| Compound | System | Theory | Remark | Result |
|---|---|---|---|---|
| a free-standing (101) film of 8 cation layers cut from polar orthorhombic (Pca21) ZrO2 | polar axis c, with 3 × (O replaced by 2 F) on each face per 37 Å² cell | r2SCAN on r2SCAN+rVV10 geometries | not checked against measurements; includes the effect of the field from its faces' net charge; it may have no barrier to the lower form; only metastable | excess energy per surface area (mean of both faces, relative to the crystal and free HF and H2O at 0 K) -1.065 J/m²; energy relative to the bulk monoclinic (P21/c) phase and free HF and H2O at 0 K -258.0 meV per cation |
| unsupported 6-cation-layer (001) slab cleaved from ferroelectric o-HfO2 (Pca21) | bulk P ∥ c, 2 H2O/face taken up in a 26 Å² cell, P+ and P− faces as cut | r2SCAN+rVV10 | not checked against measurements; the film left that phase as it relaxed, and what it became depends on the search | excess energy per surface area (mean of both faces, relative to the crystal and free H2O at 0 K) -0.117 J/m²; energy relative to the bulk monoclinic (P21/c) phase and free H2O at 0 K 12.9 meV per cation |
| unsupported 8-cation-layer (011) slab cleaved from ferroelectric o-Hf0.5Zr0.5O2 (Pca21) | +1.5% in-plane biaxial strain, no adsorbates, polar axis along [001], Hf and Zr on alternating planes | r2SCAN+rVV10 | not checked against measurements; includes the effect of the field from its faces' net charge; it may have no barrier to the lower form; only metastable | excess energy per surface area (mean of both faces, relative to the equally strained crystal) 2.117 J/m²; energy relative to the bulk monoclinic (P21/c) phase without strain 693.6 meV per cation; energy above the lowest structure found for this film 128 meV per cation |